Calculated properties

| Compound | Space group | Method | Mean electron effective mass [electron masses] |
|---|---|---|---|
| PbC₁₀N₂H₈Br₂ | C2/m, no. 12 | r2SCAN+rVV10 | 3.50 |
| KCu2VBr8 | P-1 | r2SCAN+rVV10 | 2.70 |
| In₂S₃SeY₂ | P3m1, no. 156 | r2SCAN+rVV10 | 0.50 |
| Rb6NiSi2O8 | P-1 | r2SCAN+U | 5.60 |
| F₆Mg₂NaTl | P4/mmm, no. 123 | r2SCAN | 0.62 |
| Ba₆S₁₄Zn₆Zr | I4/mcm, no. 140 | r2SCAN+rVV10 | 1.60 |
| K3AgCo2Cl8 | P-3m1 | r2SCAN+U+rVV10 | 10.00 |
| GeLi₂PbSe₄ | Cm, no. 8 | r2SCAN | 0.39 |
| C11H11ClO3 | P21 | r2SCAN+rVV10 | 8.50 |
| GeSSe | Pmm2, no. 25 | r2SCAN+rVV10 | 0.29 |
| Br₆Fr₂Np | Fm3̄m, no. 225 | r2SCAN+rVV10 | 8.30 |
| B₂₂H₂Li₂O₄₃Sr₈ | P1̄, no. 2 | r2SCAN | 1.00 |